Simulation summary

At the rVV10 level, AlBi₂Se₄ in R3̄m shows a formation energy per atom of -0.37 eV atom⁻¹.
According to WC, FeAlSn in I4mm (+2.25% biaxial strain parallel to (001)) has an average DOS within approximately ±0.2 eV of the Fermi level of 0.200 states/eV per atom, an average v_F of 5.739 10⁵ m/s, an electron spin polarization in an energy window around E_F of 91.64 % and a max. atomic spin moment m_s of 1.204 μB.